First-principles data

Compound; System; Theory; Restoring force on SiF at 108.12 fs [eV/Å]; Restoring force on SiF at 137.54 fs [eV/Å]; Restoring force on SiF at 176.77 fs [eV/Å]
initially bare Si(100), with buckled dimers (p(2×2)), then modified (added F: 3.4 per nm²); recoil ejection of SiF from the surface, kick along the outward normal to the group SiF as a whole, which has 3 Si-Si bonds to the surface and whose Si lies 1.52 Å below the highest atom, 1.18 nm² cell at 0 K, one trajectory after a recoil of 8.549 eV; r2SCAN molecular dynamics; 0.65; 0.40; 0.20